Calculated properties

| Crystal | Space group | Method | d ln μ/d ln V of the magnetic moment μ | Hydrostatic bulk modulus [GPa] |
|---|---|---|---|---|
| AgNiIrF6 | P-31c | r2SCAN+U | 0.01 | 50.6 |